| Crystal | Symmetry | System | Method | Remark | Result |
|---|---|---|---|---|---|
| V2NbTaO10 | P1 | neutral Va_{O} (site 8 of 10), simulation box of 28 atoms | TM | - | total spin moment ms of the cell 1.998 μB; maximum spin magnetic moment on a single atom 0.897 μB |
| Au5Co(101) slab | P4/mmm | d_slab = 11.1 Å | DFT-r2SCAN | - | electronic DOS in a window of about ±0.2 eV centered on the Fermi energy 0.404 states/eV per atom; spin polarisation of the electronic states near the Fermi level -21.06 %; maximum spin magnetic moment on a single atom 2.163 μB |
| CrW3CN3 | P3m1 | neutral Cr_{W} (site 2 of 3), simulation box of 32 atoms | vdW-DF-cx | - | electronic DOS in a window of about ±0.4 eV centered on the Fermi energy 0.550 states/eV per atom |
| TiZrMgO5 | Cmc2_1 | - | DFT-HSE06 | - | theoretical maximum gap around the Fermi energy 5.090 eV; theoretical E_LUMO − E_HOMO 5.090 eV |
| MoW5Ta4 | P4/mmm | Zr_{Ta} (site 1 of 2), 1-in-16 replacement | r²SCAN+SOC | doubtful: it includes the strain energy of another functional's geometry | energy of substitution 1.03 eV |
| Cu2Ba2O3 | - | film with its surfaces parallel to the (100) planes, thickness: approx. 13 Å, indexing: ordered cell, substitution: Ca for outermost Ba | DFT-HSE06 | - | theoretical minimum direct energy gap 3.067 eV |
| Ta2MoSi2 | P4/mbm | (100) surface, 6.5 Å film | DFT-r2SCAN | - | specific surface energy 2.52 J/m² |
| GaCoV3Se8 | R3m | P_{Se} (next to 1 Ga and 3 V), 1-in-16 replacement | DFT (LDA) | - | total spin moment ms of the cell 5.728 μB; maximum spin magnetic moment on a single atom 1.121 μB |
| CuAg4 | I4/mmm | neutral Ag_{Cu}, 25-atom host supercell, Cu-rich regime | SevenNet-l3i5 (machine-learned potential) | - | formation energy -0.04 eV |
| V3B2 | P4/mbm | Sb substituting for V (12-fold site), 1 in 18 | DFT-HSE06 | - | electronic DOS in a window of about ±0.4 eV centered on the Fermi energy 0.253 states/eV per atom |
| HgNaPS4(100) slab | I-4 | d_slab = 12.7 Å | HISS | doubtful: it includes the strain energy of another functional's geometry | specific surface energy 0.09 J/m² |
| GaMo4GeC2 | P-6m2 | - | DFT-HSE06 | - | theoretical energy gap 0.00 eV |